First-principles data

According to PBE0-D3(BJ)//ωB97X-D3(BJ), the gas-phase ion-pair formation e⁻ + GaEtCl → GaCl⁻ + C2H5⁺ + e⁻ (remark: not checked against measurements) has a thermodynamic threshold energy at 0 K of 8.61 eV. At the CCSD(T)//ωB97X-D3(BJ) level, the gas-phase electron-impact dissociative ionization Zn(SiH3) + e⁻ → Zn⁺ + SiH3 + 2e⁻ (remark: not checked against measurements) shows a thermodynamic threshold energy at 0 K of 9.95 eV. At the CCSD(T)//ωB97X-D3(BJ) level, the appearance of Cl⁺ from gaseous GaFCl under electron impact (co-products: GaF + 2 e⁻) (remark: not checked against measurements) shows a thermodynamic threshold energy at 0 K of 14.69 eV. According to r2SCAN-D4//ωB97X-D3(BJ), dissociative electron ionisation of isolated Si(OH) (products: Si, OH⁺, 2 e⁻) (remark: not checked against measurements) has a thermodynamic threshold energy at 0 K of 17.97 eV. According to CCSD(T)//ωB97X-D3(BJ), the dipolar dissociation (DD) channel e⁻ + HfCl3 → Cl⁻ + [HfCl2]⁺ + e⁻ (gas phase) (remark: not checked against measurements) has a thermodynamic threshold energy at 0 K of 9.19 eV. At the PBE0-D3(BJ)//ωB97X-D3(BJ) level, the gas-phase dissociative ionization e⁻ + InH(NMe2) → In(NMe2) + H⁺ + 2 e⁻ (remark: not checked against measurements) shows a thermodynamic threshold energy at 0 K of 14.69 eV. According to PBE0-D3(BJ)//ωB97X-D3(BJ), the gas-phase dissociative electron attachment e⁻ + ZnEt(SiMe3) → Zn(SiMe3)⁻ + C2H5 (remark: not checked against measurements) has a thermodynamic threshold energy at 0 K of 1.78 eV. According to PBE0-D3(BJ)//ωB97X-D3(BJ), the gas-phase dissociative ionization e⁻ + B(NMe2)2 → B(NMe2)⁺ + NMe2 + 2 e⁻ (remark: not checked against measurements) has a thermodynamic threshold energy at 0 K of 11.62 eV. At the ωB97M-V//ωB97X-D3(BJ) level, the gas-phase dissociative electron attachment e⁻ + AlCl2(NEt2) → AlCl2⁻ + NEt2 (remark: not checked against measurements) shows a thermodynamic threshold energy at 0 K of 1.58 eV. At the CCSD(T)//ωB97X-D3(BJ) level, the gas-phase dissociative electron attachment e⁻ + ScCl2(SMe) → ScCl2 + SMe⁻ (remark: not checked against measurements) shows a thermodynamic threshold energy at 0 K of 2.21 eV. According to PBE0-D3(BJ)//ωB97X-D3(BJ), the reaction RhCl(PF3)(g) + e⁻ → RhCl⁺(g) + PF3⁻(g) + e⁻ (remark: not checked against measurements; a ground state's spin is unsure) has a thermodynamic threshold energy at 0 K of 11.02 eV. At the PBE0-D3(BJ)//ωB97X-D3(BJ) level, the gas-phase dissociative ionization e⁻ + IrBr(CO) → Ir(CO)⁺ + Br + 2 e⁻ (remark: not checked against measurements) shows a thermodynamic threshold energy at 0 K of 11.55 eV.